DFT results

Compound  Functional  Remark  Energy change on moving from the terrace to the foot of the step [eV]
one adsorbed Cu atom at a step along the close-packed direction of Cu(100) with an alternating Cu–Mg edge  RPBE  the adatom is metastable, as it's lower once it enters or rearranges the surface; the added element's arrangement is assumed  -0.421